DFT results

At the r2SCAN meta-GGA level, Sc6Ni2Si [#71] shows a H2 uptake by weight in the first reaction step of 0.16 %.

At the r2SCAN+rVV10 level, the (302) surface of Hf2ZrN4 [Pnma] shows a specific surface energy of 2.2 J/m2.

According to r2SCAN+DMFT on the frontier bands at 600 K, paramagnetic, Mg4VO5 [#12] (bands: r2scan, kelvin: 600) has an Eg (paramagnetic, frontier-band DMFT) of 5.16 eV and a persistent local magnetic moment (frontier-band DMFT) of 3 μ_B.

According to r2SCAN+U+rVV10, MgFeCrO4 [Imma] has a magnetic moment per atom of 0.3 μB/atom.

According to r2SCAN meta-GGA, C40 MoSi2 has a G of 165 GPa and an elastic modulus of 397 GPa. When MoSi2 (I4/mmm) is measured, the Young's modulus is 407 GPa (ceramic, sintered). When MoSi2 (tetragonal, I4/mmm) is measured, the shear modulus is 164.8 GPa (about 95% dense, 5.991 g/cc).

According to r2SCAN+DMFT at 600 K with a fixed double counting, paramagnetic, VFeCo4Ga2 [#166] has a gap in the paramagnetic DMFT spectral function of 0.0 eV, a largest DMFT instantaneous local moment m_inst along the spin quantisation axis of 2.79 μ_B and a largest long-lived local moment along one axis in paramagnetic DMFT of 2.59 μ_B.

At the r2SCAN meta-GGA level, MgIrF6 [#148] shows a bulk elastic modulus of 32 GPa.

At the AMSET (on r2SCAN's bands) level, Er2OS2 [P21/c] shows an electron mobility in the cell of 4.2 cm²/(V s) and a hole mobility μp in the solar cell of 13.8 cm²/(V s).